Simulation summary

Ge–Ge scission by F⁻ in aqueous media (germanium modeled as the GeH2(GeH3)–GeH3 cluster) (microsolvated by 2 extra waters, 1 mol/L etchant, direct reaction without forming an adduct, not the most favorable path found) was studied in LC-ωPBE-D3(BJ)/SMD//B3LYP-D4 (remark: this method missed its lab check; rough, as a constrained structure stands in for a saddle; ωB97M-V's barriers for Ge and SiGe are far above those from measured etch rates), where its Gibbs energy barrier at 25 °C (largest rise from the reactants or any minimum reached first) equals 157.5 kJ/mol.
the silicon nitride wet-etch step in which two HF molecules cleave the Si-N bond of the model cluster Si(NH2)(OH)2-NH2 in water (with 3 extra water molecules treated explicitly, 1 mol L⁻¹ preassembled etchant, via an associative pathway) was studied in LC-ωPBE-D3(BJ)/SMD//B3LYP-D4 (remark: this method missed its lab check; ωB97M-V's Si-N barriers are far below those from measured etch rates), where its Gibbs energy barrier at 25 °C (largest rise from the reactants or any minimum reached first) equals 46.4 kJ/mol and its log10 of the Eyring rate per bond in s⁻¹ (25 °C, 1 mol/L of preassociated etchant) equals 4.7.
Within LC-ωPBE-D3(BJ)/SMD//B3LYP-D4, F⁻-induced Si–N bond scission in SiF3-N(SiH3)2 (a cluster representing silicon nitride) in water (+1 explicit H2O, [etchant] = 1 M, associative route) (remark: this method missed its lab check; with so few waters the barrier may be far off; ωB97M-V's Si-N barriers are far below those from measured etch rates) is found to have a Gibbs energy barrier at 25 °C (largest rise from the reactants or any minimum reached first) of 70.0 kJ/mol and a log10 of the Eyring rate per bond in s⁻¹ (25 °C, 1 mol/L of etchant) of 0.5.
Within ωB97M-V/SMD//B3LYP-D4, the aqueous oxidation of the Si-Si bond of SiH3-SiH3 (a cluster model of silicon) by H2O2 with HCl (stepwise oxidation by 1 molar preassociated etchant with 3 added explicit waters) (remark: this method missed its lab check; the vibrations don't confirm a saddle) is found to have a Gibbs energy barrier at 25 °C (largest rise from the reactants or any minimum reached first) of 134.4 kJ/mol and a log10 of the Eyring rate per bond in s⁻¹ (25 °C, 1 mol/L of preassociated etchant) of -10.8.
the reaction in which HF, acting with the H3O⁺ cation, splits the Sn–O bond of Sn(OH)3–OSi(OH)3 (a cluster model of tin silicate) in water (with 3 extra waters treated explicitly, 1 mol L⁻¹ preassembled etchant, metal first coordinates the incoming group) was studied in LC-ωPBE-D3(BJ)/SMD//B3LYP-D4 (remark: this method missed its lab check; the metal has fewer neighbors than in many solids, so may react far more easily than its film; the metal may hold too few waters; ωB97M-V's barriers on metals are below measured ones; forms with a further bridge, which can be much lower, were left out), where its Gibbs energy barrier at 25 °C (largest rise from the reactants or any minimum reached first) equals 69.9 kJ/mol.
Within PBE0-D3(BJ)/SMD//B3LYP-D4, the oxidation of the Ge–Si bond in the SiGe cluster model Ge(OH)2F-SiH3 by HO2⁻ in water (3 additional explicit water molecules, 1 M etchant, stepwise oxidation, alternative to the lowest pathway found) (remark: this method missed its lab check; rough, as a constrained structure stands in for a saddle; ωB97M-V's barriers for Ge and SiGe are far above those from measured etch rates) is found to have a Gibbs energy barrier at 25 °C (largest rise from the reactants or any minimum reached first) of 70.5 kJ/mol.
Within ωB97M-V/SMD//B3LYP-D4, the oxidation of the Ge–Si bond in Ge(SiH3)3-SiH3 (a cluster model of SiGe) by aqueous H2O2 in the presence of HF (3 additional explicit waters, 1 M preassociated etchant, alternative (not the lowest) path, one-step oxidation) (remark: this method missed its lab check; ωB97M-V's barriers for Ge and SiGe are far above those from measured etch rates) is found to have a Gibbs energy barrier at 25 °C (largest rise from the reactants or any minimum reached first) of 124.3 kJ/mol.
Within PBE0-D3(BJ)/SMD//B3LYP-D4, the reaction of HCl with Sc(OH)F(H2O)–OSc(OH)2(H2O) (model compound for Sc2O3) that cleaves the Sc–O linkage in aqueous solution (with 3 extra waters treated explicitly, 1 mol L⁻¹ preassembled etchant, metal first coordinates the incoming group) (remark: this method missed its lab check; the metal has fewer neighbors than in many solids, so may react far more easily than its film; the metal may hold too few waters; ωB97M-V's barriers on metals are below measured ones; forms with a further bridge, which can be much lower, were left out) is found to have a Gibbs energy barrier at 25 °C (largest rise from the reactants or any minimum reached first) of 45.3 kJ/mol and a log10 of the Eyring rate per bond in s⁻¹ (25 °C, 1 mol/L of preassociated etchant) of 4.8.
Within ωB97M-V/SMD//B3LYP-D4, H3O⁺-assisted Si–O bond cleavage by H3PO4 in the low-k organosilicate cluster model Si(CH3)(OH)2-OSiH3 in aqueous solution (alternative to the most favorable pathway found, direct with no intermediate adduct, 3 additional explicit H₂O, 1 M preformed etchant complex) (remark: this method missed its lab check) is found to have a Gibbs energy barrier at 25 °C (largest rise from the reactants or any minimum reached first) of 83.7 kJ/mol.
Within r2SCAN-D4/SMD//B3LYP-D4, acid hydrolysis of the Si–N bond in the silicon nitride cluster model SiF3-N(SiH3)2 by H3O⁺ in aqueous solution (4 extra explicit H2O, [etchant] = 1 M, associative pathway) (remark: this method missed its lab check; probably too high, as the hydronium must stay beside the bond; ωB97M-V's Si-N barriers are far below those from measured etch rates) is found to have a Gibbs energy barrier at 25 °C (largest rise from the reactants or any minimum reached first) of 45.2 kJ/mol and a log10 of the Eyring rate per bond in s⁻¹ (25 °C, 1 mol/L of etchant) of 4.9.
the aqueous cleavage of the Si-Cl bond of Si(SiH3)3-Cl (a cluster model of silicon after a halogen's etch) by F⁻ (1 further explicit water, etchant at 1 mol/L, associative path) was studied in PBE0-D3(BJ)/SMD//B3LYP-D4 (remark: this method missed its lab check; rough, as its top isn't a saddle; with so few waters the barrier may be far off), where its Gibbs energy barrier at 25 °C (largest rise from the reactants or any minimum reached first) equals 28.1 kJ/mol and its log10 of the Eyring rate per bond in s⁻¹ (25 °C, 1 mol/L of etchant) equals 7.9.
Within PBE0-D3(BJ)/SMD//B3LYP-D4, the aqueous cleavage of the Si-Ge bond of SiH3-GeH3 (a cluster model of SiGe) by water (helped by H3PO4) (3 further explicit waters, etchant at 1 mol/L, direct path with no adduct) (remark: this method missed its lab check; ωB97M-V's barriers for Ge and SiGe are far above those from measured etch rates) is found to have a Gibbs energy barrier at 25 °C (largest rise from the reactants or any minimum reached first) of 116.5 kJ/mol and a log10 of the Eyring rate per bond in s⁻¹ (25 °C, 1 mol/L of etchant) of -7.6.
Within ωB97M-V/SMD//B3LYP-D4, the aqueous cleavage of the Si-Si bond of Si(OH)3-SiH2SiH3 (a cluster model of silicon) by water (3 further explicit waters, in pure water, associative path) (remark: this method missed its lab check) is found to have a Gibbs energy barrier at 25 °C (largest rise from the reactants or any minimum reached first) of 90.2 kJ/mol and a log10 of the Eyring rate per bond in s⁻¹ (25 °C, in pure water) of -3.0.
Within ωB97M-V/C-PCM//B3LYP-D4, H3O⁺-assisted hydrolysis of SiF3–OSiH3 (a cluster mimicking SiO2) at the Si–O bond in water (no additional explicit waters, 1 M etchant, associative pathway) (remark: this method missed its lab check; with so few waters the barrier may be far off) is found to have a Gibbs energy barrier at 25 °C (largest rise from the reactants or any minimum reached first) of 99.5 kJ/mol and a log10 of the Eyring rate per bond in s⁻¹ (25 °C, 1 mol/L of etchant) of -4.6.
the aqueous cleavage of the Al-As bond of AlCl2(H2O)-AsH2 (a cluster model of AlAs) by HCl (3 further explicit waters, etchant at 1 mol/L, its parts already together, an alternative to the lowest path found, direct path with no adduct) was studied in ωB97M-V/SMD//B3LYP-D4 (remark: this method missed its lab check; the metal has fewer neighbors than in many solids, so may react far more easily than its film; the metal may hold too few waters; ωB97M-V's barriers on metals are below measured ones), where its Gibbs energy barrier at 25 °C (largest rise from the reactants or any minimum reached first) equals 54.8 kJ/mol.
Within ωB97M-V/SMD//B3LYP-D4, the aqueous oxidation of the Si-Si bond of Si(OH)3-SiF3 (a cluster model of silicon) by peracetic acid (3 further explicit waters, etchant at 1 mol/L, multistep oxidation) (remark: this method missed its lab check) is found to have a Gibbs energy barrier at 25 °C (largest rise from the reactants or any minimum reached first) of 31.6 kJ/mol, a log10 of the Eyring rate per bond in s⁻¹ (25 °C, 1 mol/L of etchant) of 7.3 and a log10 of the second-order Eyring rate constant per bond in L mol⁻¹ s⁻¹ (25 °C, dilute limit) of 7.3.
Ge-Ge bond cleavage in Ge(GeH3)(OH)2-GeH3 (a cluster model of germanium) by OH⁻ in aqueous solution (4 extra explicit H2O, [etchant] = 1 M, associative pathway) was studied in ωB97M-V/SMD//B3LYP-D4 (remark: this method missed its lab check; ωB97M-V's barriers for Ge and SiGe are far above those from measured etch rates), where its Gibbs energy barrier at 25 °C (largest rise from the reactants or any minimum reached first) equals 68.2 kJ/mol, its log10 of the Eyring rate per bond in s⁻¹ (25 °C, 1 mol/L of etchant) equals 0.8 and its log10 of the second-order Eyring rate constant per bond in L mol⁻¹ s⁻¹ (25 °C, dilute limit) equals 0.8.
the oxidation of the Si–Ge bond in the SiGe cluster model SiH3-GeH3 by ClO⁻ in water (one-step oxidation, [etchant] = 1 M, 3 extra explicit H2O) was studied in ωB97M-V/C-PCM//B3LYP-D4 (remark: this method missed its lab check; only the oxidant's O transfer was searched, and its Cl transfer may be much faster; ωB97M-V's barriers for Ge and SiGe are far above those from measured etch rates), where its Gibbs energy barrier at 25 °C (largest rise from the reactants or any minimum reached first) equals 58.8 kJ/mol and its log10 of the Eyring rate per bond in s⁻¹ (25 °C, 1 mol/L of etchant) equals 2.5.
Within PBE0-D3(BJ)/SMD//B3LYP-D4, the aqueous cleavage of the Si-O bond of Si(OSiH3)F2-OSiH3 (a cluster model of SiO2) by F⁻ (6 further explicit waters, etchant at 1 mol/L, associative path) (remark: this method missed its lab check) is found to have a Gibbs energy barrier at 25 °C (largest rise from the reactants or any minimum reached first) of 44.8 kJ/mol and a log10 of the Eyring rate per bond in s⁻¹ (25 °C, 1 mol/L of etchant) of 4.9.
the aqueous cleavage of the Si-Si bond of SiH(OH)-Si on an edge of a ten-atom cage cut from silicon and capped with H, as on a (100) face (a cluster model of silicon) by water (helped by NH3) (3 further explicit waters, etchant at 1 mol/L, direct path with no adduct) was studied in ωB97M-V/C-PCM//B3LYP-D4 (remark: this method missed its lab check), where its Gibbs energy barrier at 25 °C (largest rise from the reactants or any minimum reached first) equals 53.7 kJ/mol and its log10 of the Eyring rate per bond in s⁻¹ (25 °C, 1 mol/L of etchant) equals 3.4.
the cleavage of the Ta–O bond by aqueous OH⁻ in the TaO(OH)2-OTaO(OH)2 cluster model of Ta2O5 (hydrolysis, 1 extra explicit water, 1 M etchant) was studied in ωB97M-V/C-PCM//B3LYP-D4 (remark: this method missed its lab check; the metal has fewer neighbors than in many solids, so may react far more easily than its film; the metal may hold too few waters; with so few waters the barrier may be far off; ωB97M-V's barriers on metals are below measured ones; forms with a further bridge, which can be much lower, were left out), where its Gibbs energy barrier at 25 °C (largest rise from the reactants or any minimum reached first) equals 67.8 kJ/mol and its log10 of the Eyring rate per bond in s⁻¹ (25 °C, 1 mol/L of etchant) equals 0.9.
Within r2SCAN-D4/SMD//B3LYP-D4, the aqueous oxidation of the Si-Si bond of SiF3-SiH2BH3⁻ (a cluster model of boron-doped silicon) by peracetic acid (3 extra explicit H2O, [etchant] = 1 M, multistep oxidation pathway) (remark: this method missed its lab check) is found to have a Gibbs energy barrier at 25 °C (largest rise from the reactants or any minimum reached first) of 35.2 kJ/mol and a log10 of the Eyring rate per bond in s⁻¹ (25 °C, 1 mol/L of etchant) of 6.6.
H3O⁺-assisted hydrolysis of MoO2(OH)–OMoO2OH (a cluster mimicking MoO3) at the Mo–O bond in water (explicit solvation by 6 extra waters, 1 molar etchant, hydrolytic mechanism) was studied in PBE0-D3(BJ)/SMD//B3LYP-D4 (remark: this method missed its lab check; the metal has fewer neighbors than in many solids, so may react far more easily than its film; the metal may hold too few waters; ωB97M-V's barriers on metals are below measured ones; forms with a further bridge, which can be much lower, were left out), where its Gibbs energy barrier at 25 °C (largest rise from the reactants or any minimum reached first) equals 52.0 kJ/mol and its log10 of the Eyring rate per bond in s⁻¹ (25 °C, 1 mol/L of etchant) equals 3.7.
Within ωB97M-V/SMD//B3LYP-D4, water attack on the Si-O bond of Si(OH)2-O in the Si(OH)2O(SiH2O) ring (cluster model for strained SiO2), aided by NH3, in aqueous solution (3 extra explicit H2O, [etchant] = 1 M, associative pathway) (remark: this method missed its lab check) is found to have a Gibbs energy barrier at 25 °C (largest rise from the reactants or any minimum reached first) of 22.5 kJ/mol, a log10 of the Eyring rate per bond in s⁻¹ (25 °C, 1 mol/L of etchant) of 8.8 and a log10 of the second-order Eyring rate constant per bond in L mol⁻¹ s⁻¹ (25 °C, dilute limit) of 8.8.